First-principles data

| Compound | Symmetry | System | Functional | Conduction band minimum below the vacuum level [eV] |
|---|---|---|---|---|
| potassium uranate | No. 139 | (001) slab, 13.2 Å slab | DFT (r2SCAN) | 1.9 |
| InGaS2 | C2/c | (100) surface, 11.7 Å film | hybrid DFT (HSE06) | 5.0 |
| RbAuCdS2 | No. 54 | (001) slab, 13.9 Å slab | DFT (r2SCAN) | 3.0 |
| CuAlSTe | No. 9 | (010) slab, 7.9 Å slab | HSE03 | 3.6 |